First-principles data

With HSE, we obtain for a Ca-for-Mg substitution in trigonal Sr3Mg2Cu2As4 [P-3m1] (on 1 of 8 sublattice sites) a substitution energy of 0.0 eV.
With r²SCAN, we obtain for CaFe4Sb12 [Im-3] an average DOS within approximately ±0.4 eV of the Fermi level of 0.392 states/eV per atom, a spin polarization ratio near the Fermi energy of -80.77 % and a maximum local spin moment of 0.878 μ_B.
Calculations on rhombohedral Nb24Al27Co [R-3m] with HSEsol yield an average DOS within approximately ±0.4 eV of the Fermi level of 0.445 states/eV per atom.
Calculations on hexagonal ScPd6PbGe [P-6] with DFT-LDA yield an average DOS within approximately ±0.4 eV of the Fermi level of 0.345 states/eV per atom.